Calculated properties

| Formula | Symmetry | Case | Method | Remark | Surface energy γ [J m-2] |
|---|---|---|---|---|---|
| tetragonal Rh₅Pt₂ | I4/mmm, no. 139 | (1 0 1) slab, thickness t = 8.0 Å | r2SCAN meta-GGA | - | 2.5 |
| tetragonal NbRuRhAl | P4mm, no. 99 | (1 1 0) slab, thickness t = 8.5 Å | r2SCAN+SOC | doubtful: it includes the strain energy of another functional's geometry | 2.2 |
| hexagonal Zr₂Ga | P6₃/mmc, no. 194 | (101̄0) slab, thickness t = 12.5 Å | PET-MAD-S 1.6 (machine-learned potential) | - | 2.0 |
| cubic LaScGa₂ | Fm3̄m, no. 225 | (1 1 0) slab, thickness t = 5.0 Å | DFT (PBEsol) | - | 1.0 |
| trigonal SrMgAu₂Ga₂ | P3̄m1, no. 164 | (101̄0) slab, thickness t = 7.7 Å | r2SCAN meta-GGA | - | 1.0 |
| orthorhombic La₂Rh₂Ga | Cmce, no. 64 | (1 1 0) slab, thickness t = 10.1 Å | vdW-DF2 | doubtful: it includes the strain energy of another functional's geometry | 1.1 |
| rhombohedral In₃Al₂N₄As | R3m, no. 160 | (112̄0) slab, thickness t = 3.5 Å | PET-MAD-S 1.6 (machine-learned potential) | - | 0.8 |
| tetragonal Sc₄CSn₂ | I4/mmm, no. 139 | (0 0 1) slab, thickness t = 7.4 Å | r2SCAN meta-GGA | - | 0.7 |
| cubic MgZrPdAg | F4̄3m, no. 216 | (1 1 0) slab, thickness t = 9.3 Å | TM | doubtful: it includes the strain energy of another functional's geometry | 1.6 |
| rhombohedral Ge₂SeTe | R3m, no. 160 | (112̄0) slab, thickness t = 6.1 Å | DFT-LDA | doubtful: it includes the strain energy of another functional's geometry | 0.5 |
| rhombohedral RuNi₂Cu₂ | R3̄m, no. 166 | (112̄0) slab, thickness t = 6.4 Å | PBEsol+SOC | - | 2.4 |
| orthorhombic CoGa₂Al₆ | Immm, no. 71 | (1 1 0) slab, thickness t = 13.5 Å | MACE-MPA-0 (machine-learned potential) | - | 1.0 |
| orthorhombic NbRu₄CuAl₄ | Amm2, no. 38 | (0 1 0) slab, thickness t = 8.4 Å | HSE06 hybrid DFT | doubtful: it includes the strain energy of another functional's geometry | 2.3 |
| orthorhombic Ti₃ZnAl | Cmcm, no. 63 | (0 0 1) slab, thickness t = 7.8 Å | DFT (PBEsol) | - | 1.9 |
| hexagonal Ba₃MnN₃ | P6₃/m, no. 176 | (0001) slab, thickness t = 5.4 Å | r2SCAN meta-GGA | - | 0.5 |
| orthorhombic Pd₅Te | Cmmm, no. 65 | (1 0 0) slab, thickness t = 8.1 Å | r2SCAN+SOC | doubtful: it includes the strain energy of another functional's geometry | 1.2 |